First-principles data

compound	symmetry	theory	lattice constant a [Å]	lattice constant c [Å]	observed
tetragonal K3NaSn3Se8	P4/nbm, No. 125	vdW-DF-cx	8.085	13.750	-
2H-MoSe2	P63/mmc, No. 194	DFT-HSE06	3.281	14.951	a = 3.288, c = 12.92 Å (2H)